DFT-r2SCAN predicts that tetragonal Al2RhMgBa (P4/mmm, No. 123) has a 5p orbital population per Ba atom (occupied states) of 5.9, an occupied Ba 5p band centre relative to EF of -13.94 eV, a 4d orbital population per Rh atom (occupied states) of 8.7, an occupied Rh 4d band centre relative to EF of -3.25 eV, a 3p orbital population per Al atom (occupied states) of 2.4 and an occupied Al 3p band centre relative to EF of -2.48 eV.

DFT-r2SCAN gives monoclinic RuLiF5 (C2/c, No. 15) a 4d orbital population per Ru atom (occupied states) of 5.6, a barycentre of the filled part of the Ru 4d band referenced to the valence band edge Ev of -3.81 eV, a 2p orbital population per F atom (occupied states) of 5.6 and a barycentre of the filled part of the F 2p band referenced to the valence band edge Ev of -4.61 eV.

DFT-r2SCAN gives orthorhombic Bi2Pd5Ba (Immm, No. 71) a 5p orbital population per Ba atom (occupied states) of 6.0, an occupied Ba 5p band centre relative to EF of -13.54 eV, a 4d orbital population per Pd atom (occupied states) of 9.4, an occupied Pd 4d band centre relative to EF of -2.62 eV, a 6s orbital population per Bi atom (occupied states) of 1.7 and an occupied Bi 6s band centre relative to EF of -11.36 eV.

r2SCAN+rVV10 predicts that KTlSiSe3 (C2/m) has a 3p orbital population per K atom (occupied states) of 6.0, a barycentre of the filled part of the K 3p band referenced to the valence band edge Ev of -13.46 eV, a 6s orbital population per Tl atom (occupied states) of 1.9, a barycentre of the filled part of the Tl 6s band referenced to the valence band edge Ev of -4.08 eV, a 6p orbital population per Tl atom (occupied states) of 1.0 and a 3p orbital population per Si atom (occupied states) of 2.3.

r2SCAN+U predicts that triclinic Ti4Fe6O15 (P-1, No. 2) has a 3d orbital population per Fe atom (occupied states) of 6.0, a barycentre of the filled part of the Fe 3d band referenced to the valence band edge Ev of -4.66 eV, a 3d orbital population per Ti atom (occupied states) of 1.9, a barycentre of the filled part of the Ti 3d band referenced to the valence band edge Ev of -4.86 eV, a 2p orbital population per O atom (occupied states) of 5.1 and a barycentre of the filled part of the O 2p band referenced to the valence band edge Ev of -4.31 eV.

DFT-r2SCAN predicts that tetragonal In6Tb11Ge4 (I4/mmm, No. 139) has a 4s orbital population per Ge atom (occupied states) of 1.4, an occupied Ge 4s band centre relative to EF of -8.15 eV, a 4p orbital population per Ge atom (occupied states) of 3.1 and an occupied Ge 4p band centre relative to EF of -1.90 eV.

DFT-r2SCAN gives tetragonal Mg4Ca3Ba (P4/mmm, No. 123) a 5p orbital population per Ba atom (occupied states) of 6.0 and an occupied Ba 5p band centre relative to EF of -13.91 eV.

DFT-r2SCAN predicts that tetragonal Ti2Sr2SbAsOF2 (I4mm, No. 107) has a 2p orbital population per F atom (occupied states) of 5.8 and a barycentre of the filled part of the F 2p band referenced to the valence band edge Ev of -6.42 eV.

r2SCAN+rVV10 predicts that monoclinic Y2CeTl3Te6 (C2/m, No. 12) has a 4d orbital population per Y atom (occupied states) of 1.8, a 5s orbital population per Te atom (occupied states) of 1.7, a barycentre of the filled part of the Te 5s band referenced to the valence band edge Ev of -11.01 eV, a 5p orbital population per Te atom (occupied states) of 4.5 and a barycentre of the filled part of the Te 5p band referenced to the valence band edge Ev of -2.50 eV.

DFT-r2SCAN gives Zr6In2N (Fm-3m) a 4d orbital population per Zr atom (occupied states) of 2.9, an occupied Zr 4d band centre relative to EF of -1.60 eV, a 5s orbital population per In atom (occupied states) of 1.1, an occupied In 5s band centre relative to EF of -6.25 eV, a 5p orbital population per In atom (occupied states) of 2.5 and an occupied In 5p band centre relative to EF of -2.25 eV.

r2SCAN+rVV10 gives Sr2Ca3Sb3 (P63/mcm) a 5s orbital population per Sb atom (occupied states) of 1.8, an occupied Sb 5s band centre relative to EF of -9.47 eV, a 5p orbital population per Sb atom (occupied states) of 4.9 and an occupied Sb 5p band centre relative to EF of -2.61 eV.

r2SCAN+rVV10 predicts that trigonal Bi2CaSr2 (P-3m1, No. 164) has a 6s orbital population per Bi atom (occupied states) of 1.8, a barycentre of the filled part of the Bi 6s band referenced to the valence band edge Ev of -10.24 eV, a 6p orbital population per Bi atom (occupied states) of 4.9 and a barycentre of the filled part of the Bi 6p band referenced to the valence band edge Ev of -1.69 eV.

DFT-r2SCAN predicts that trigonal Tl2LiRb3F9 (P-3m1, No. 164) has a 4p orbital population per Rb atom (occupied states) of 6.0, an occupied Rb 4p band centre relative to EF of -10.70 eV, a 6s orbital population per Tl atom (occupied states) of 0.9, an occupied Tl 6s band centre relative to EF of -6.06 eV, a 6p orbital population per Tl atom (occupied states) of 0.6 and an occupied Tl 6p band centre relative to EF of -5.89 eV.

r2SCAN+rVV10 gives Ba2Sn2Bi (Cmmm) a 5p orbital population per Ba atom (occupied states) of 6.0, an occupied Ba 5p band centre relative to EF of -14.03 eV, a 5s orbital population per Sn atom (occupied states) of 1.6, an occupied Sn 5s band centre relative to EF of -7.30 eV, a 5p orbital population per Sn atom (occupied states) of 3.2 and a 6s orbital population per Bi atom (occupied states) of 1.9.

DFT-r2SCAN gives monoclinic Zn2Rh3Ti2 (C2/m, No. 12) a 3d orbital population per Ti atom (occupied states) of 2.8, an occupied Ti 3d band centre relative to EF of -2.71 eV, a 4d orbital population per Rh atom (occupied states) of 8.4, an occupied Rh 4d band centre relative to EF of -3.06 eV, a 3d orbital population per Zn atom (occupied states) of 10 and an occupied Zn 3d band centre relative to EF of -7.41 eV.

DFT-r2SCAN predicts that orthorhombic PdCo5Sc6 (Cmmm, No. 65) has a 3d orbital population per Sc atom (occupied states) of 2.0, an occupied Sc 3d band centre relative to EF of -1.76 eV, a 3d orbital population per Co atom (occupied states) of 7.9, an occupied Co 3d band centre relative to EF of -1.71 eV, a 4d orbital population per Pd atom (occupied states) of 9.2 and an occupied Pd 4d band centre relative to EF of -3.80 eV.

DFT-r2SCAN gives β′-gadolinium molybdate a 5d orbital population per Gd atom (occupied states) of 1.1, a barycentre of the filled part of the Gd 5d band referenced to the valence band edge Ev of -2.70 eV, a 4f orbital population per Gd atom (occupied states) of 7.0, a barycentre of the filled part of the Gd 4f band referenced to the valence band edge Ev of -2.02 eV, a 4d orbital population per Mo atom (occupied states) of 3.4 and a barycentre of the filled part of the Mo 4d band referenced to the valence band edge Ev of -3.55 eV.

DFT-r2SCAN predicts that tetragonal Ag3IrY4 (P4/mmm, No. 123) has a 4d orbital population per Y atom (occupied states) of 2.1, an occupied Y 4d band centre relative to EF of -2.15 eV, a 5d orbital population per Ir atom (occupied states) of 8.1, an occupied Ir 5d band centre relative to EF of -2.49 eV, a 4d orbital population per Ag atom (occupied states) of 9.7 and an occupied Ag 4d band centre relative to EF of -5.28 eV.

DFT-r2SCAN predicts that hexagonal Rh3GdSi2 (P6/mmm, No. 191) has a 5d orbital population per Gd atom (occupied states) of 2.0, an occupied Gd 5d band centre relative to EF of -2.96 eV, a 4f orbital population per Gd atom (occupied states) of 7.1, an occupied Gd 4f band centre relative to EF of -5.56 eV, a 4d orbital population per Rh atom (occupied states) of 8.4 and an occupied Rh 4d band centre relative to EF of -3.20 eV.

DFT-r2SCAN gives hexagonal Rh2Mg4GeSi (P-6m2, No. 187) a 3p orbital population per Si atom (occupied states) of 3.5 and an occupied Si 3p band centre relative to EF of -3.27 eV.

DFT-r2SCAN predicts that Pd2ZnSi2 (C2/m) has a 4d orbital population per Pd atom (occupied states) of 9.3, an occupied Pd 4d band centre relative to EF of -4.06 eV, a 3d orbital population per Zn atom (occupied states) of 10, an occupied Zn 3d band centre relative to EF of -7.50 eV, a 3p orbital population per Si atom (occupied states) of 2.9 and an occupied Si 3p band centre relative to EF of -4.04 eV.

DFT-r2SCAN gives rhombohedral LuKO2 (R-3m, No. 166) a 2p orbital population per O atom (occupied states) of 5.0 and a barycentre of the filled part of the O 2p band referenced to the valence band edge Ev of -1.71 eV.

DFT-r2SCAN gives Ce2MgNi2 (P4/mbm) a 5d orbital population per Ce atom (occupied states) of 2.9, an occupied Ce 5d band centre relative to EF of -2.01 eV, a 4f orbital population per Ce atom (occupied states) of 1.1, an occupied Ce 4f band centre relative to EF of -0.70 eV, a 3d orbital population per Ni atom (occupied states) of 8.8 and an occupied Ni 3d band centre relative to EF of -2.06 eV.

DFT-r2SCAN gives hexagonal Zn6ZrSc2 (P6/mmm, No. 191) a 3d orbital population per Sc atom (occupied states) of 2.2, an occupied Sc 3d band centre relative to EF of -1.66 eV, a 4d orbital population per Zr atom (occupied states) of 3.7, an occupied Zr 4d band centre relative to EF of -1.78 eV, a 3d orbital population per Zn atom (occupied states) of 9.9 and an occupied Zn 3d band centre relative to EF of -7.31 eV.

DFT-r2SCAN gives monoclinic potassium germyl (KGeH3) (P21/m, No. 11) a 3p orbital population per K atom (occupied states) of 6.0, a barycentre of the filled part of the K 3p band referenced to the valence band edge Ev of -13.81 eV, a 4s orbital population per Ge atom (occupied states) of 1.5, a barycentre of the filled part of the Ge 4s band referenced to the valence band edge Ev of -7.14 eV, a 4p orbital population per Ge atom (occupied states) of 2.8 and a barycentre of the filled part of the Ge 4p band referenced to the valence band edge Ev of -2.41 eV.

DFT-r2SCAN gives monoclinic Al3InY3 (C2/m, No. 12) a 4d orbital population per Y atom (occupied states) of 2.0, an occupied Y 4d band centre relative to EF of -1.56 eV, a 5s orbital population per In atom (occupied states) of 1.0, an occupied In 5s band centre relative to EF of -6.46 eV, a 5p orbital population per In atom (occupied states) of 2.3 and an occupied In 5p band centre relative to EF of -2.95 eV.

r2SCAN+rVV10 gives monoclinic CuCeKCl6 (C2/c, No. 15) a 3p orbital population per K atom (occupied states) of 6.0, an occupied K 3p band centre relative to EF of -12.94 eV, a 5d orbital population per Ce atom (occupied states) of 1.7, a 4f orbital population per Ce atom (occupied states) of 1.2, an occupied Ce 4f band centre relative to EF of -0.75 eV and a 3d orbital population per Cu atom (occupied states) of 9.5.

DFT-r2SCAN gives monoclinic GaAg2LiF6 (P21/c, No. 14) a 2p orbital population per F atom (occupied states) of 5.6 and a barycentre of the filled part of the F 2p band referenced to the valence band edge Ev of -3.64 eV.

DFT-r2SCAN predicts that triclinic Gd4CaO7 (P-1, No. 2) has a 5d orbital population per Gd atom (occupied states) of 1.2, a barycentre of the filled part of the Gd 5d band referenced to the valence band edge Ev of -2.12 eV, a 4f orbital population per Gd atom (occupied states) of 7.1, a barycentre of the filled part of the Gd 4f band referenced to the valence band edge Ev of -2.09 eV, a 2p orbital population per O atom (occupied states) of 4.9 and a barycentre of the filled part of the O 2p band referenced to the valence band edge Ev of -1.56 eV.

DFT-r2SCAN predicts that rhombohedral Gd2H4Se (R-3m, No. 166) has a 4p orbital population per Se atom (occupied states) of 4.6 and a barycentre of the filled part of the Se 4p band referenced to the valence band edge Ev of -2.74 eV.

DFT-r2SCAN predicts that TlAg(SO4)2 (C2/m) has a 3p orbital population per S atom (occupied states) of 1.2, a barycentre of the filled part of the S 3p band referenced to the valence band edge Ev of -7.16 eV, a 2p orbital population per O atom (occupied states) of 4.8 and a barycentre of the filled part of the O 2p band referenced to the valence band edge Ev of -4.04 eV.

DFT-r2SCAN predicts that Ba2Rh5As4 (Fmmm) has a 4p orbital population per As atom (occupied states) of 3.6 and an occupied As 4p band centre relative to EF of -4.31 eV.